With rev-vdW-DF2, we obtain for the band of the bend of CH bonded to two C and Ru (mixed with the Si-O stretch of OH bonded to Ru and Si; the 5th highest in wavenumber of 5 such; 7 modes per cell) at the reacting site before the step O-Ru(C5H5)* + HCOOH → O-Ru(O2CH)* + CpH (earlier: RuCp2 binds at O-H and loses Cp as CpH) on hydroxylated α-cristobalite SiO2(101) (single silanols, 4.9 OH/nm²) (1.6 nm² per periodic cell) (remark: such values missed their lab check in r2SCAN+rVV10) a harmonic wavenumber (intensity-weighted mean) of 825 cm-1.